| Formula | Space group | Theory | Result | experimental value |
|---|---|---|---|---|
| Ag4Mn3O8 | P41212 | r2SCAN+U | calculated density 6.71 g/cc; formation energy ΔE_cp relative to the most competing phases -29 meV per atom | - |
| AlGeSe | R-3m | r2SCAN+D4 | calculated density 4.07 g/cc; formation energy ΔE_cp relative to the most competing phases 12 meV per atom | - |
| Rh4Si5Se3 | P1 | r2SCAN+rVV10 | calculated density 6.58 g/cc; E_coh per atom 5.15 eV/atom; electronic DOS g(E_F) 0.181 per eV per atom | - |
| Mg3S2O10H2 | P43212 | r2SCAN | calculated density 2.77 g/cc; formation energy ΔE_cp relative to the most competing phases -25 meV per atom; E_coh per atom 4.67 eV/atom | - |
| Hf-Pd-Ag compound HfPd2Ag3 | P4/nmm | r2SCAN | calculated density 11.81 g/cc; formation energy ΔE_cp relative to the most competing phases 40 meV per atom; E_coh per atom 4.25 eV/atom; electronic DOS g(E_F) 0.35 per eV per atom | - |
| ordered Ag4Br0.5Cl0.5 | Amm2 | rev-vdW-DF2 | calculated density 8.05 g/cc; formation energy ΔE_cp relative to the most competing phases 48 meV per atom; electronic DOS g(E_F) 0.20 per eV per atom | - |
| Ti2AlB6 | P6/mmm | r2SCAN+rVV10 | calculated density 4.12 g/cc; E_coh per atom 6.45 eV/atom; electronic DOS g(E_F) 0.192 per eV per atom | - |
| Bi2Ge3Se6 | P21 | r2SCAN+D4 | calculated density 6.23 g/cc; formation energy ΔE_cp relative to the most competing phases 51 meV per atom; electronic DOS g(E_F) 0.06 per eV per atom | - |
| lanthanum copper arsenide LaCuAs2 | P4/nmm | r2SCAN | calculated density 7.00 g/cc; formation energy ΔE_cp relative to the most competing phases 6 meV per atom; E_coh per atom 4.38 eV/atom; electronic DOS g(E_F) 0.23 per eV per atom | - |
| BaY6Si3B6O24F2 | P3m1 | r2SCAN | calculated density 4.48 g/cc; formation energy ΔE_cp relative to the most competing phases -2 meV per atom; E_coh per atom 6.88 eV/atom | - |
| Pd-Zn-Al compound Pd4ZnAl3 | R3 | r2SCAN | calculated density 8.25 g/cc; formation energy ΔE_cp relative to the most competing phases 33 meV per atom; E_coh per atom 4.39 eV/atom; electronic DOS g(E_F) 0.40 per eV per atom | - |
| Sc-Ti compound ScTi3 | P63/mmc | r2SCAN | calculated density 4.15 g/cc; E_coh per atom 4.45 eV/atom; electronic DOS g(E_F) 0.841 per eV per atom | - |
| GeTe | Cmc21 | r2SCAN+D4 | calculated density 5.79 g/cc; formation energy ΔE_cp relative to the most competing phases 45 meV per atom | GeTe (R3m): density = 6.14 g/cm³ |
| PbSb2O6-type CaSb2O6 | P-31m | r2SCAN | calculated density 5.23 g/cc; formation energy ΔE_cp relative to the most competing phases -79 meV per atom; E_coh per atom 4.73 eV/atom | - |
| MgAgAs | F-43m | PBEsol | calculated density 5.66 g/cc; formation energy ΔE_cp relative to the most competing phases 28 meV per atom; electronic DOS g(E_F) 0.01 per eV per atom | - |
| zircon VLuO4 | - | r2SCAN+U | calculated density 6.29 g/cc; formation energy ΔE_cp relative to the most competing phases -194 meV per atom | density = 6.23 g/cm³ (zircon type) |